Crystal & Case & Method & Remark & Result \\
\hline
N on O's site near the interface of amorphous SiO2 on amorphous InGaZnO4 (model 2) & 3.5 Å into the amorphous InGaZnO4 from interface 1 & HSE06 hybrid DFT & one site in one model; a metastable level; the glass itself may hold the carrier; this method missed its lab check & 0/-1 CTL referenced to the VBM of amorphous InGaZnO$_{4}$ 0.97 eV \\
oxygen vacancy with incorporated sulfur near the interface between amorphous Al$_{2}$O$_{3}$ and the amorphous InGaZnO$_{4}$ beneath it & a-Al$_{2}$O$_{3}$ side of interface 2, d = 0.4 Å & TASK & one site in one model; the defect moves or rebonds away from this site; includes a wider rearrangement of the stack; an unsure charge correction; its depth differs with its charge; the same calculation in HSE06 missed its lab check & +6/+2 CTL referenced to the VBM of amorphous InGaZnO$_{4}$ 0.63 eV \\
oxygen vacancy with incorporated sulfur near the interface between amorphous HfO$_{2}$ and the amorphous InGaZnO$_{4}$ beneath it & a-HfO$_{2}$ side of interface 1, d = 0.0 Å & TASK & one site in one model; a metastable level in HSE06; includes a wider rearrangement of the stack; the same calculation in HSE06 missed its lab check & +1/0 CTL referenced to the VBM of amorphous InGaZnO$_{4}$ 1.02 eV \\